Computed values

1. Ga3PAs2(110) surface [C222_1], 10.6 Å slab: HISS+SOC computed minimum direct band gap 1.844 eV
2. HfNi2Si2 [I4/mmm]: PBEsol D(E) averaged from about 0.4 eV below to about 0.4 eV above EF 0.554 states/eV per atom
3. SrHI, substitutional sulfur impurity at the iodine site in a sheet, 1 of 8 replaced: HISS (remark: doubtful) valence band maximum below the vacuum level 7.65 eV
4. RbTbS2 [R-3m], neutral terbium vacancy, 28-atom supercell, referenced to the pure elements: MACE-MPA-0 (machine-learned potential) defect formation energy 9.09 eV
5. K2Ca2SbBi [P4mm], neutral potassium vacancy (next to 1 Sb), calculated in a cell of 24 atoms: r²SCAN largest host-atom relaxation distance 0.187 Å
6. MoPt5 [P-62m], neutral platinum vacancy (next to 3 Mo and 9 Pt), 36-atom supercell, Pt-rich conditions: r²SCAN defect formation energy 1.28 eV
7. D019 WCo3 [P63/mmc], Al substituting for W, 1 in 6: r²SCAN (remark: doubtful: it includes the strain energy of another functional's geometry) substitution energy E_sub -0.66 eV
8. YCuBC(100) surface [P4/nmm], 5.3 Å slab: r²SCAN D(E) averaged from about 0.2 eV below to about 0.2 eV above EF 0.214 states/eV per atom
9. SrMg2PtIn [I4mm]: SOGGA (remark: doubtful: it includes the strain energy of another functional's geometry) enthalpy of formation -0.45 eV per atom
10. CaCo2Sn2(100) surface [I4/mmm], 6.3 Å slab: r²SCAN surface formation energy 1.00 J/m^2
11. Y8O3N3 [C222]: PBEsol (remark: doubtful: it relaxed to a cell whose proportions differ from the given one's by over 8%) D(E) averaged from about 0.4 eV below to about 0.4 eV above EF 0.509 states/eV per atom, mixing enthalpy with respect to I4/mmm Y4N3 and I4/mmm Y4O3 -22.58 meV atom⁻¹
12. YSc7N8 [Fm-3m], neutral nitrogen vacancy (next to 6 Sc), 32-atom supercell, referenced to the pure elements: PBEsol (remark: doubtful) defect formation energy 3.35 eV
13. Ba2OsH6 [Fm-3m]: HSE06 computed electronic band gap 3.14 eV
14. TaVSi2As2 [P4mm], neutral As-on-Si antisite, 24-atom cell: r²SCAN average outward relaxation of the first-neighbor shell around the defect 0.028 Å, largest host-atom relaxation distance 0.051 Å
15. ScTi3In3(0001) surface [P6_3/m], 4.7 Å slab: r²SCAN WF 4.19 eV
16. Ag2Sn3Se8(110) surface [C2/m], 13.0 Å slab: HSE06 electron affinity χ 4.49 eV
17. Rb2CuAuCl2Br4(100) surface [I4/mmm], 3.7 Å slab: PET-MAD-S 1.6 (machine-learned potential) surface formation energy 0.19 J/m^2
18. Hf2TaTiV4Ge4 [Amm2]: PBEsol mean atomic volume 15.5 Å3/atom
19. ZrReS4, substitutional tantalum impurity at the rhenium site in a sheet, 1 of 6 replaced: r²SCAN electron affinity χ 5.76 eV
20. Ta3V5Mo4Os4 [P-43m]: LDA computed electronic band gap 0.00 eV
21. CaYCu2Ga4(110) surface [Amm2], 8.9 Å slab: r²SCAN computed electronic band gap 0.00 eV
22. HfPdCu [P4/mmm], (110) surface, 4.7 Å film: MACE-MPA-0 (machine-learned potential) surface formation energy 1.39 J/m^2
23. Ba3AsPO2Se6 [P3m1]: MACE-MPA-0 (machine-learned potential) enthalpy of formation -1.42 eV per atom
24. CdCl2-type NiO2, ultrathin sheet, 2L: r2SCAN+D3(BJ) cleaving energy 0.37 J/m^2